Simulation summary

1. PtF4 (space group Fdd2), Tm on Pt's site: HSE06 (remark: further charges may be stable; 4f levels left out) (0/1−) acceptor level above the valence band 0.72 eV, (0/1−) acceptor level below the conduction band 2.71 eV
2. ThNBr (space group P4/nmm), O on the Br site (O(Br)): r2SCAN+rVV10 with HSE06 band edges (1+/1−) transition level above the valence band 1.06 eV, (1+/1−) transition level below the conduction band 2.56 eV
3. TaZn₂N₃ (space group Cmc2₁), W on the Ta site (W(Ta)): r2SCAN with HSE06 band edges (1+/0) donor level above the valence band 2.71 eV, (1+/0) donor level below the conduction band 0.78 eV
4. CdCN₂ (space group R3̄m), Li on the Cd site (Li(Cd)): r2SCAN with HSE06 band edges (0/1−) acceptor level above the valence band 0.09 eV, (0/1−) acceptor level below the conduction band 3.54 eV